First-principles data

monoclinic Hg2CrO4 (#13); r²SCAN+rVV10; V/N: 18 A^3/atom
AFI-type BPO4 at 420 K and 7 bar; PBE-D3(BJ); energy relative to the quartz analog: 3.35 kJ/mol per T